Computed values

With r2SCAN, we obtain for Be on Ta's site in Ta4N5 (I4/m) a Bader charge of Be of 1.74 e, a magnetic moment of Be of 0 μB, a relaxation volume of -2.5 Å³ and a shortest Be-N distance of 1.69 Å. With r2SCAN, we obtain for an added Be atom in HfN (#225) (kick-out configuration on an N site) a Bader charge of Be of -0.40 e, a magnetic moment of Be of 0 μB, a relaxation volume of 16.1 Å³ and a shortest Be-N distance of 1.55 Å. Calculations on a beryllium dopant on a silicon site next to a phosphorus dopant on a carbon site in 4H-SiC (#186) (4H polytype, charge -1, on the Si site with 4 C at 1.89 to 1.90 Å and the C site with 4 Si at 1.89 Å, atom: Be with 3 C at 1.85 to 1.86 Å and 1 P at 2.05 Å, part of the defect) with r2SCAN yield a Bader charge of Be (ground state) of 1.61 e. With r2SCAN, we obtain for a beryllium dopant on a gallium site next to the beryllium interstitial in GaN (charge +1, atom: Be with 3 N at 1.59 to 1.77 Å and 1 Be at 1.90 Å, part of the defect) a Bader charge of Be (ground state) of 1.68 e. Calculations on Be on In's site next to a vacancy of P in zinc-blende InP (F-43m) (charge +2, atom: Be with 3 P at 2.14 Å, part of the defect) with r2SCAN yield a Bader charge of Be (ground state) of 1.57 e. With r2SCAN, we obtain for beryllium diffusing by the vacancy mechanism in RuAl (#221) (substitutional on the Ru site, paired with V_Ru) a Bader charge of Be (in the lowest state) of 0.64 e, a magnetic moment of Be (in the lowest state) of 0 μB, a relaxation volume (in the lowest state) of -2.6 Å³, a shortest Be-Al distance (in the lowest state) of 2.56 Å and a shortest Be-Ru distance (in the lowest state) of 2.69 Å. Calculations on a beryllium dopant on a gallium site next to a chlorine dopant on an oxygen site in monoclinic Ga₂O₃ (charge 0, on the Ga site with 4 O at 1.84 to 1.87 Å and the O site with 3 Ga at 1.84 to 1.94 Å, atom: Be with 3 O at 1.59 to 1.63 Å and 1 Cl at 2.21 Å, part of the defect) with r2SCAN yield a Bader charge of Be (ground state) of 1.73 e. Calculations on a fluorine dopant on an oxygen site next to a vacant oxygen site in wurtzite BeO (in the q = -1 charge state) with r2SCAN (remark: leaves out electrons in basins with no nucleus) yield a Bader charge of Be (one atom 3.1 Å from the defect's centre) of 1.22 e, a Bader charge of O (one atom 3.3 Å from the defect's centre) of -1.69 e, a Bader charge of O (mean over 2 atoms 3.4 Å from the defect's centre) of -1.72 e, a Bader charge of O (one atom 3.7 Å from the defect's centre) of -1.75 e, a Bader charge of Be (one atom 3.7 Å from the defect's centre) of 1.72 e and a Bader charge of O (mean over 2 atoms 3.8 Å from the defect's centre) of -1.72 e.